First-principles data

compound & symmetry & case & theory & calculated band gap [eV] \\
\hline
(100)-oriented tetragonal VRu4Ge3 surface & I4/mmm & 10.6 Å film & HSE & 0.00 \\
Ti2Al & P63/mmc & (10-10) surface, 7.8 Å film & HSE & 0.00 \\
(11-20)-oriented hexagonal TaNb3C2N2 surface & P-6m2 & 4.5 Å film & mBEEF & 0.00 \\
Hf2S3 & C2/m & (010) surface, 15.9 Å film & HSE03 & 0.00 \\